We ran PET-OMAD-S (machine-learned potential) on CGa2S (space group P3m1) (biaxially strained by +3% in the (0001) plane, cell otherwise fixed) (remark: without LO-TO splitting) and found that its highest zone-center phonon frequency is 606 cm⁻¹. We ran PET-OMAD-S (machine-learned potential) on BiGeSbTe4 (space group I-4m2) (remark: without LO-TO splitting) and found that its highest zone-center phonon frequency is 113 cm⁻¹. When CaZrTe3 (calcium zirconium telluride) (space group P63/mmc) is calculated with PET-OMat-S (machine-learned potential) (remark: without LO-TO splitting), the highest zone-center phonon frequency is 228 cm⁻¹. When a sheet of NbTe2 (niobium telluride) is calculated with SevenNet-l3i5 (machine-learned potential) (remark: without LO-TO splitting), the highest zone-center phonon frequency is 187 cm⁻¹. When MoPb2 intermetallic (space group P6222) is calculated with LDA (remark: without LO-TO splitting), the highest zone-center phonon frequency is 163 cm⁻¹. When MgZnO2 (space group P3m1) (+1% biaxial strain in the (0001) plane) is calculated with rigid-ion Morse (force field) (remark: without LO-TO splitting), the highest zone-center phonon frequency is 630 cm⁻¹. When Cd2ZnO3 (cadmium zinc oxide) (space group Imm2) is calculated with SevenNet-0+D3(BJ) (machine-learned potential) (remark: without LO-TO splitting), the highest zone-center phonon frequency is 488 cm⁻¹. We ran PET-OMAD-S (machine-learned potential) on hcp Ru (space group P63/mmc) (-3% biaxial strain in the (10-10) plane) (remark: without LO-TO splitting) and found that its highest zone-center phonon frequency is 310 cm⁻¹.